Calculated properties

GeTiO4 (#173) / DFT-PBEsol / volume: 21.4 Å³ per atom